{"formula": "Rh (metallic rhodium)", "sg": "Fm3̄m, No. 225", "case": "W randomly substituted for Rh, defect-to-lattice-site ratio 2.9:100", "xc": "PBEsol", "typical nearest-neighbour W–W separation [Å]": 4.17, "typical distance d(W–Rh) to the closest Rh atom [Å]": 2.63, "typical nearest-neighbour Rh–Rh separation [Å]": 2.65}